Calculated properties

Q: What does PBEsol give for MnPtFe6 (P4/mmm) (remark: doubtful)?
A: The density of states within about 0.4 eV of the Fermi level is 1.236 states/eV per atom, the spin polarisation near the Fermi level is -7.18 % and the largest spin moment on one atom is 2.166 μB.

Q: What does r2SCAN give for MoW₂Ta₂ (I4mm) (ε_biaxial = +3%, strain plane (001))?
A: The density of states within about 0.4 eV of the Fermi level is 0.564 states/eV per atom.

Task: estimate the LDA result for a neutral Ti vacancy in TiSnTe4 (P2/m) (24-atom cell).
Answer: density of states within about 0.4 eV of the Fermi level 0.628 states/eV per atom

Task: estimate the RPBE result for the neutral Nᵢ defect in ThCr2Si2-type Ir₂YSi₂ (supercell of 25 atoms).
Answer: density of states within about 0.4 eV of the Fermi level 0.277 states/eV per atom